- Ta2NbWCo8 (space group P-4m2): vdW-DF3-opt1 cell volume per atom 12.1 Å³/atom
- N<sub>5</sub>O<sub>2</sub>Ta<sub>2</sub>Y<sub>3</sub> (space group I4/mmm, No. 139), at 15 GPa: HSE06 cell volume per atom 12.4 Å³/atom